First-principles data

Crystal  Case  Theory  Remark  Quadrupole coupling C_Q of ¹¹⁵In [MHz]  Field-gradient asymmetry η
a-InGaZnO₄ obtained at a quenching rate of 270 K ps⁻¹  In atom (neighbours O at 2.05, 2.07, 2.17, 2.24 and 2.26 Å; nearest metal Ga at 3.11 Å; 2.27 Å from the defect) at an O vacancy (charge +2; the missing O was bonded to 3 In; nearest metals In at 2.3 Å, In at 2.5 Å, In at 2.7 Å, In at 3.2 Å and Ga at 3.5 Å)  r2SCAN  such values missed their lab check, which had only other elements; a learned potential made the glass  321  0.28